DFT results

According to r²SCAN, AuCd-type PtMo (+1.5% biaxial strain in the (010) plane) has a density of states within about 0.2 eV of the Fermi level of 0.616 states/eV per atom, a mean Fermi velocity of 4.327 10⁵ m/s, a Drude plasma energy (mean over directions) of 5.300 eV, a resistivity times mean free path, ρλ (mean over directions) of 10.02 10⁻¹⁶ Ω m², an energy relative to the unstrained cell of 13.09 meV/atom and a mean in-plane stress, positive in tension of 9.063 GPa.